Calculated properties

Hg₃Cd₃Sb₂Br₆ (P3̄m1) / r2SCAN+rVV10 / atomic volume 31.8 Å³/atom
Co₂CuGa₂Ge (Cmmm) / DFT (r2SCAN) / atomic volume 14.2 Å³/atom
Ti₂MnBe (Fm3̄m) / DFT (r2SCAN) / atomic volume 12.9 Å³/atom
Heusler Ru2TaGa (Fm-3m) / r2SCAN+rVV10 / atomic volume 14.4 Å³/atom